First-principles data

According to ωB97M-V//r²SCAN+rVV10, dichlorobis(cyclopentadienyl)hafnium adsorbed on a full inhibitor layer of (dimethylamino)trimethylsilane (bound by SiMe3(NMe2) + H* → SiC3H9* + C2H7N; 2.8 per nm²), less one molecule per cell, on amorphous SiO2 with 4.1 OH per nm² (1.45 nm² cell) (remark: not checked against measurements; one patch of a glass that a learned potential made; the slab has a lower form) has a molecular adsorption energy (negative if bound) of -0.99 eV.
At the optB88-vdW//r²SCAN+rVV10 level, MoO2Cl2 adsorbed on a full inhibitor layer of 2,2,6,6-tetramethyl-3,5-heptanedione (enol) (bound by Hthd + NH2* → C11H19O2* + NH3; 1.7 per nm²), less one molecule per cell, on amorphous Si3N4 with 4.3 NH2 and 4.3 NH per 100 Å² of surface (in-plane cell area 1.16 nm²) (remark: not checked against measurements; one patch of a glass that a learned potential made; the reference layer relaxed to a lower form; the slab has a lower form) shows a molecular adsorption energy (negative if bound) of -1.19 eV.